formula, space group, theory, result
YGaB2O6, R-3, SevenNet-0 (machine-learned potential), C44 56.28 GPa; VRH Poisson's ratio 0.311; vL (polycrystal) 7.298 km/s; aggregate shear-wave velocity VS 3.824 km/s; Debye temperature (elastic) 582.4 K
full-Heusler LuNi2Sn, -, PBEsol, C44 54.55 GPa; VRH Poisson's ratio 0.342; vL (polycrystal) 4.269 km/s; aggregate shear-wave velocity VS 2.093 km/s; Debye temperature (elastic) 279.6 K
Ta4VFe5, P4/mmm, MACE-MPA-0 (machine-learned potential), C44 75.21 GPa; VRH Poisson's ratio 0.354; vL (polycrystal) 4.668 km/s; aggregate shear-wave velocity VS 2.220 km/s; Debye temperature (elastic) 309.9 K
U2RuC2, I4/mmm, PBEsol, C44 -5.11 GPa; maximum site-projected spin moment 0.094 μB
SrCoZnGa2, P4/mmm, MACE-MPA-0 (machine-learned potential), C44 23.40 GPa; VRH Poisson's ratio 0.261; vL (polycrystal) 4.543 km/s; aggregate shear-wave velocity VS 2.585 km/s; Debye temperature (elastic) 314.4 K
NaGeP, R3m, PET-OMat-S (machine-learned potential), C44 14.60 GPa; VRH Poisson's ratio 0.232; vL (polycrystal) 4.735 km/s; aggregate shear-wave velocity VS 2.796 km/s; Debye temperature (elastic) 328.0 K
ordered Mg0.25Zn0.75Se, P-43m, r2SCAN, C44 35.41 GPa; VRH Poisson's ratio 0.315; vL (polycrystal) 4.486 km/s; aggregate shear-wave velocity VS 2.331 km/s; Debye temperature (elastic) 270.8 K
LaRhTl4Si2, P4/mmm, PBEsol, C44 23.05 GPa; VRH Poisson's ratio 0.391